First-principles data

1. LiAgAl2Se4 [I-42m], neutral aluminum vacancy defect (Vac_Al), 40-atom cell, from the pure elements: r2SCAN meta-GGA formation energy 5.24 eV